EAM (force field) gives TaNi (Pm-3m, no. 221) (remark: without LO-TO splitting) a maximum zone-center phonon frequency (no LO-TO splitting) of 225 cm^-1.

DFT (PBEsol) predicts that Sr3WO6 (tristrontium tungstate) (C2/m, no. 12) has a theoretical min. direct gap of 3.141 eV.